DFT results

Crystal, System, Functional, Remark, Result
amorphous Al2O3 with a surface OH density of 7.2 nm⁻², "N atom (in C12H33HfN4; bonded to H, 2 C and Hf; donating an H bond to O) of reacted Hf(NEtMe)4 (turned into C12H33HfN4 (with H from the slab, on O)), coverage 0.45 per nm²", PBEsol ΔSCF on r2SCAN+rVV10 geometries, "its lab check passed, but had no case like this; one small patch, and a learned potential made the glass; the surface is metastable, as it has a lower form; other products may be lower", "N 1s core ionization energy (relative to the vacuum level of the surface with no adsorbate, calibrated using one experimental peak) 404.73 eV"
(101) surface of α-cristobalite SiO2 with a single-silanol density of 4.9 nm⁻², "N atom (in C6H19HfN4; bonded to 2 C and Hf; one of 2 alike) of the adsorbed product of the step O-Hf(NEtMe)3* + N2H4 → O-Hf(NEtMe)2(NHNH2)* + HNEtMe (earlier: Hf(NEtMe)4 binds at O-H and loses NEtMe as HNEtMe), coverage 0.61 per nm²", HSE06 ΔSCF on r2SCAN+rVV10 geometries, "its lab check passed, but had no case like this; the product may have lower forms", "N 1s core ionization energy (relative to the vacuum level of the surface with no adsorbate, calibrated using one experimental peak) 403.06 eV"
"OH-terminated m-HfO2(-111) (terminal OH: 2.3 nm⁻², bridging OH: 2.3 nm⁻²)", "N atom (in C6H18HfN3; bonded to 2 C and Hf) of the adsorbed product of the step O-H* + HfCp(NMe2)3 → O-Hf(NMe2)3* + CpH, coverage 0.76 per nm²", HSE06 ΔSCF on r2SCAN+rVV10 geometries, "its lab check passed, but had no case like this; the product may have lower forms", "N 1s core ionization energy (relative to the vacuum level of the surface with no adsorbate, calibrated using one experimental peak) 402.75 eV"
"(2×2)-O/Ru(0001) (0.25 ML, hcp hollow)", "N atom (bonded to 2 C and Si) of intact adsorbed trimethyl(pyrrolidino)silane, coverage 0.99 per nm²", RPBE ΔSCF on r2SCAN+rVV10 geometries, "its lab check passed, but had no case like this", N 1s core-level binding energy relative to EF (calibrated against one experimental peak) 398.09 eV